We ran r2SCAN on HSE06 geometries on an As–H defect pair ($\mathrm{As_{Si}}$–$\mathrm{H_{i}}$) in 4H-SiC (4H polytype, charge +1, spin 1/2, on the quasi-cubic site of Si, about Cs symmetry, nucleus: C with 3 Si at 1.89 to 1.90 Å and 1 As at 1.92 Å, 1.92 Å from the atom with the most spin) (remark: this charge is never the stable one; in a test radical the isotropic part was over 25% off the all-electron value) and found that its isotropic ¹³C hyperfine coupling constant is 26.3 MHz and its anisotropic ¹³C HFC A$_{aniso}$ (A∥ = A$_{iso}$ + 2A_aniso) is 7.92 MHz.